Simulation summary

Within HSE06, a lithium–scandium defect pair (LiGa–ScGa) in GaN (gallium nitride) (charge -1, spin 1/2, about C1 symmetry, nucleus: Li with 4 N at 1.95 to 2.36 Å, part of the defect, 2.36 Å from the atom with the most spin) is found to have a smallest-magnitude principal component of the ⁷Li HFC tensor of -0.19 MHz, an intermediate-magnitude principal value of the ⁷Li hyperfine tensor of -8.65 MHz and a largest-magnitude principal value of the ⁷Li hyperfine tensor of -8.78 MHz.
Li on Ga's site in beta-Ga2O3 [C2/m] (charge -1, spin 1/2, on the Ga site with 4 O at a mean 1.84 Å, about Cs symmetry, nucleus: Li with 4 O at 1.83 to 2.03 Å, part of the defect, 2.03 Å from the atom with the most spin) was studied in HSE06, where its smallest-magnitude principal component of the ⁷Li HFC tensor equals 3.32 MHz, its intermediate-magnitude principal value of the ⁷Li hyperfine tensor equals -5.49 MHz and its largest-magnitude principal value of the ⁷Li hyperfine tensor equals -5.68 MHz.